First-principles data

trigonal Nb2N (P-31m), Rh solute, rich limits set by the pure elements or spontaneous vacancies, ignoring other compounds / PBEsol on r2SCAN geometries (remark: not checked against measurements; a lower, disordered structure isn't counted; this route is in doubt) / equilibrium interstitial diffusion activation energy Q in the Nb-rich limit, measured from its lowest-energy site: 3.83 eV / equilibrium interstitial diffusion activation energy Q in the N-rich limit, measured from its lowest-energy site: 5.43 eV